Calculated properties

At the DFT (r2SCAN) level, a neutral Rh antisite on the Si site (RhSi) in Rh3SiZr2 (R-3m, rhombohedral) (24-atom simulation cell, with respect to the elemental phases) shows a formation energy of 1.75 eV.